Simulation summary

Calculations on the dissociation of adsorbed SiHCl3 into adsorbed SiHCl2 and Cl on Br-covered, Si-terminated tetragonal WSi2(112) (6.4 Br nm⁻²) (1.24 nm² cell) with harmonic transition-state theory on optB88-vdW//rev-vdW-DF2 (remark: the same calculation in rev-vdW-DF2 missed its lab check on clean surfaces' barriers; the surface itself rearranges; the layer rearranges into a higher form than its reference, and a lower one may exist; the layer has a lower arrangement that the search missed; the barrier may be too high, as the path starts above the reactants' lowest state) yield a log10(k_rev/s⁻¹) at 300 °C, per site at unit coverages of -2.3.

Calculations on the reaction HCl* + O* → OH* + Cl* on Si/Ti-terminated C54-TiSi2(131) (axes a < b < c) with harmonic transition-state theory on optB88-vdW//rev-vdW-DF2 (remark: the same calculation in rev-vdW-DF2 missed its lab check on barriers; a reactant or product has no intact minimum) yield a log10(k_rev/s⁻¹) at 300 °C, per site at unit coverages of -2.9.

Calculations on the reaction Ir(MeCp)(chd)* → Ir(cyclo[C(CH2)CHCHCHCH])(chd)* + H* on Ir(111) (chd: 1,3-cyclohexadiene) with harmonic transition-state theory on RPBE//rev-vdW-DF2 (remark: an adsorbate's ring lies on the surface, and has nearly left its metal) yield a log10(k_rev/s⁻¹) at 300 °C, per site at unit coverages of -5.4.

Calculations on N loss from adsorbed MoN(CO)3 to give Mo(CO)3* and N* on β-Mo2N(001) with Mo/N termination with harmonic transition-state theory on rev-vdW-DF2 (remark: this method missed its lab check on barriers; a ligand is bound by another atom than usual) yield a log10(k_rev/s⁻¹) at 300 °C, per site at unit coverages of 7.5.

Calculations on SiH2Cl2* → SiH2Cl* + Cl* on the Ni-terminated (100) surface of δ-Ni2Si (b < a < c setting) with 5.7 CO/nm² preadsorbed (1.05 nm² cell) with harmonic transition-state theory on r2SCAN+rVV10//rev-vdW-DF2 (remark: the same calculation in rev-vdW-DF2 missed its lab check on clean surfaces' barriers; the layer rearranges into a higher form than its reference, and a lower one may exist; the barrier may be too high, as the path starts above the reactants' lowest state; the saddle has no imaginary mode on a rigid slab; the barrier may be too low, as DFT didn't follow the whole path) yield a log10(k_rev/s⁻¹) at 300 °C, per site at unit coverages of 2.0.

Calculations on HCOOH* → HCO* + OH* on CO-precovered Mo(110) (7.1 CO/nm²) (1.12 nm² cell) with harmonic transition-state theory on r2SCAN+rVV10//rev-vdW-DF2 (remark: the same calculation in rev-vdW-DF2 missed its lab check on clean surfaces' barriers; the layer rearranges into a higher form than its reference, and a lower one may exist) yield a log10(k_rev/s⁻¹) at 300 °C, per site at unit coverages of -5.5.

With harmonic transition-state theory on RPBE//rev-vdW-DF2, we obtain for Si3H8* → SiH3SiHSiH3* + H* on Si-terminated IrSi(011) (b < a < c) with 5.1 F nm⁻² preadsorbed (1.57 nm² cell) (remark: a bond is so stretched that an adsorbate may be little more than its pieces; an adsorbed state may be short-lived; the saddle is mainly another motion than the bond's breaking) a log10(k_rev/s⁻¹) at 300 °C, per site at unit coverages of -0.1.

With harmonic transition-state theory on r2SCAN+rVV10//rev-vdW-DF2, we obtain for the reaction AlH2(Cp)* → AlH2* + (Cp)* on Al-terminated Ni2Al3(10-11) (remark: the same calculation in rev-vdW-DF2 missed its lab check on barriers; an earlier saddle may be higher; no saddle was found on the path) a log10(k_rev/s⁻¹) at 300 °C, per site at unit coverages of 8.0 and a log10 of the reactive sticking coefficient at 300 °C of 0.0.

Calculations on SiH2SiH2(ad) → 2 SiH2(ad) on Si-terminated Mo3Si(110), precovered with 5.9 O per nm² (1.35 nm² cell) with harmonic transition-state theory on RPBE//rev-vdW-DF2 (remark: the layer rearranges into a higher form than its reference, and a lower one may exist; the saddle has no imaginary mode on a rigid slab) yield a log10(k_rev/s⁻¹) at 300 °C, per site at unit coverages of 7.9.

With harmonic transition-state theory on RPBE//rev-vdW-DF2, we obtain for the reaction Cu(hfac)2* + H* → Cu(hfac)* + Hhfac* on Cu(111) (Hhfac: hexafluoroacetylacetone (enol), hfac: hexafluoroacetylacetonate) (remark: a lower path, on which other bonds change too, may exist; only an estimate, as no saddle converged) a log10(k_rev/s⁻¹) at 300 °C, per site at unit coverages of -5.0.

Calculations on the dissociation of adsorbed cyclopentadienylaluminium dichloride into adsorbed AlCl2 and adsorbed cyclopentadienyl on the (110) surface of Al/Ru-terminated RuAl with harmonic transition-state theory on r2SCAN+rVV10//rev-vdW-DF2 (remark: the same calculation in rev-vdW-DF2 missed its lab check on barriers; a lower minimum than the products' lies just after the saddle; the slab's lower magnetic state isn't used) yield a log10(k_rev/s⁻¹) at 300 °C, per site at unit coverages of 9.3.

Calculations on the elementary step TaCl5* → TaCl4* + Cl* on the Al termination of Al3Ta(110) at 4.3 nm⁻² I precoverage (1.4 nm² cell) with harmonic transition-state theory on rev-vdW-DF2 (remark: this method missed its lab check on clean surfaces' barriers; the layer rearranges into a higher form than its reference, and a lower one may exist; an adsorbed state may be short-lived) yield a log10(k_rev/s⁻¹) at 300 °C, per site at unit coverages of 7.4.

With harmonic transition-state theory on r2SCAN+rVV10//rev-vdW-DF2, we obtain for the reaction W(C2H5)Br4* → WBr4* + C2H5* on W(110) (remark: the same calculation in rev-vdW-DF2 missed its lab check on barriers; only an estimate, as no saddle converged; a reactant or product has no intact minimum) a log10(k_rev/s⁻¹) at 300 °C, per site at unit coverages of -3.8.

Calculations on the reaction Si3H8* + F* → SiH3SiH2SiH2* + HF* on Si-terminated PtSi(011) (axes b < a < c) precovered with 5.1 F per nm² (1.58 nm² cell) with harmonic transition-state theory on r2SCAN+rVV10//rev-vdW-DF2 (remark: the same calculation in rev-vdW-DF2 missed its lab check on clean surfaces' barriers) yield a log10(k_rev/s⁻¹) at 300 °C, per site at unit coverages of -0.9.

With harmonic transition-state theory on rev-vdW-DF2, we obtain for the reaction O3* → O2* + O* on Ru(0001) precovered with 5.9 Cl per nm² (1.02 nm² cell) (remark: this method missed its lab check on clean surfaces' barriers; no saddle, as the path falls straight to the products) a log10(k_rev/s⁻¹) at 300 °C, per site at unit coverages of -10.6 and a log10 γ (reaction probability per gas-phase collision with the surface, no blocking by the layer, 300 °C) of 0.0.

With harmonic transition-state theory on RPBE//rev-vdW-DF2, we obtain for the reaction Si2H6* → SiH3SiH2* + H* on Si-terminated NiSi2(111) precovered with 15.6 Ni per nm² (1.15 nm² cell) (remark: the surface itself rearranges) a log10(k_rev/s⁻¹) at 300 °C, per site at unit coverages of 8.9 and a log10 of the reactive sticking coefficient at 300 °C of 0.0.